Calculated properties

LaSn (P2_1/m) by DFT (r2SCAN) => DOS within ~0.4 eV of E_F 0.727 states/eV per atom, G_H 32.96 GPa, VRH Young's modulus 83.44 GPa, Hill-averaged Poisson ratio 0.266, longitudinal acoustic velocity (polycrystalline average) 3.949 km/s, v_t (polycrystal) 2.230 km/s
(100)-oriented Y5SbBi4 surface (Immm), 6.6 Å film by DFT (r2SCAN) => mean nearest-neighbour distance 3.092 Å, film thickness (nucleus to nucleus) 4.840 Å, separation of the closest pair of atoms 2.985 Å
TaVRh6 (P4/mmm), neutral interstitial H atom, 32-atom cell, from the pure elements by DFT (r2SCAN) => energy of formation 0.22 eV
LaY4LuO9 (Cm), N at the O position (next to 2 La and 3 Y), 1 in 27 by r²SCAN+rVV10 => total spin magnetic moment of the cell 1 μB, largest local spin magnetic moment μ_spin 0.777 μB
FrRbK2Br3Cl (Pm) by DFT (PBEsol) => total (electronic + ionic) dielectric constant 5.9
Hf2S3Te, Sb substituting for Te in a sheet, 1 in 6 by hybrid DFT (HSE06) => computed largest spacing between adjacent energy levels near the Fermi level 0.515 eV, computed HOMO-LUMO gap 0.000 eV
Bi3SbS6 (Cmc21), (100) surface, 10.9 Å film by sX-LDA (remark: doubtful: the cells may differ in a second way, such as a distortion that only some of them made, so their differences needn't come from the stated change) => electron affinity 3.69 eV
ordered Cr2In0.5Al0.5C (P-6m2), neutral C antisite on the Al site, 32-atom cell by DFT (r2SCAN) (remark: doubtful) => DOS within ~0.4 eV of E_F 0.587 states/eV per atom, spin polarization near the Fermi level 18.19 %, total spin magnetic moment of the cell 17.95 μB, largest local spin magnetic moment μ_spin 2.136 μB
Na2SVO4F3 (P-1), neutral missing O atom (site 4 of 4), 44-atom cell, from the pure elements by r²SCAN+rVV10 (remark: doubtful: it includes the strain energy of another functional's geometry) => energy of formation 2.95 eV
BaBiO3 (R3), P substituting for Bi (site 2 of 2), 1 in 8 by TPSSh => computed largest spacing between adjacent energy levels near the Fermi level 2.659 eV, computed HOMO-LUMO gap 2.659 eV
(110)-oriented ordered W1.5Mo0.5Cr surface (P4/mmm), 8.6 Å film by HSE12+SOC => DOS within ~0.2 eV of E_F 0.488 states/eV per atom
(100)-oriented UPS surface (P4/nmm), 11.1 Å film by LDA+SOC => DOS within ~0.2 eV of E_F 1.853 states/eV per atom, largest local spin magnetic moment μ_spin 1.342 μB, maximum absolute site-resolved orbital moment m_orb 1.719 μB
Ti10Si7 (P-31m), Al at the Si position (12-fold site), 1 in 14 by DFT (r2SCAN) => lattice parameter a 7.570 Å, c 5.228 Å, mean dopant-site bond length (CN = 12) 2.820 Å, volume change per atom 0.790 %
(100)-oriented HfTi2Al2 surface (P4/mbm), 3.7 Å film by r²SCAN+SOC => DOS within ~0.2 eV of E_F 1.238 states/eV per atom
Mg2AuAg (P4/mmm), neutral Au antisite on the Ag site, 32-atom cell, from the pure elements by DFT (PBEsol) => energy of formation -0.71 eV
Sc4AgZn5 (P4/mmm) by MACE-MPA-0 (machine-learned potential) => lowest Γ-point phonon frequency excluding acoustic modes (imaginary reported as negative) 57.10 cm-1
NbCo2Te3 (P2_1/m), two-dimensional structure, 2 layers by DFT (LDA) => computed bandgap 0.00 eV
(11-20)-oriented InMnVF6 surface (P312), 11.0 Å film by PET-OMat-S (machine-learned potential) => surface energy per unit area 0.43 J/m^2
Ga6NP3As2 (Pm), neutral missing As atom (site 1 of 2), 24-atom cell, from the pure elements by PET-OMat-S+D3(BJ) (machine-learned potential) => energy of formation 2.56 eV
MoMnGaC (P6_3mc), Si at the C position, 1 in 8 by hybrid DFT (HSE06) => total spin magnetic moment of the cell 19.58 μB, largest local spin magnetic moment μ_spin 3.487 μB
Sn3Si5Ge8 (R3m) by DFT (PBEsol) (remark: doubtful: it relaxed to a cell whose proportions differ from the given one's by over 8%) => DOS within ~0.4 eV of E_F 0.088 states/eV per atom
(10-11)-oriented Au3Sb2 surface (P-3m1), 9.5 Å film by PBEsol+D3(BJ) (remark: doubtful: it includes the strain energy of another functional's geometry) => surface energy per unit area 1.04 J/m^2
(010)-oriented La3Mn2N5 surface (Immm), 5.6 Å film by PBEsol+DMFT (remark: not the ground state) => computed bandgap 0.00 eV
(100)-oriented Ca2Pd2Cu surface (Immm), 8.5 Å film by DFT (r2SCAN) => mean nearest-neighbour distance 2.661 Å, film thickness (nucleus to nucleus) 6.439 Å, separation of the closest pair of atoms 2.488 Å